Simulation summary

Ba2YNbO6 in Fm-3m, -1.5% uniaxial strain along [111]
functional: GGA-PBEsol
electron band mass: 0.64 mₑ

Al3P2As in P3m1
functional: GGA-PBE
electron band mass: 0.33 mₑ

Na4SnO3 in Cc
functional: r2SCAN meta-GGA
electron band mass: 1.35 mₑ

SrAl2SnO6 in R32
functional: optB88-vdW
electron band mass: 0.24 mₑ